DFT results

PBEsol on HSE06 geometries run on 4H-SiC in P63mc, substitutional Ti on the Si site adjacent to substitutional P on the Si site, 4H polytype, charge 0, spin 1/2, on the quasi-cubic site of Si and the quasi-cubic site of Si, about C1 symmetry, nucleus: Ti with 4 C at 2.02 to 2.11 Å, part of the defect and with the most spin (remark: not checked against measurements) finished: e²qQ/h of ⁴⁷Ti = 24.4 MHz